First-principles data

Within HSE, Ti2IBr3 (No. 31) is found to have a theoretical single-layer band gap of 2.64 eV.
The (111) surface of K2NaFeO3 (Cmme) (ending in K over O, from the bulk band edges) was studied in HSE, where its IP equals 3.68 eV.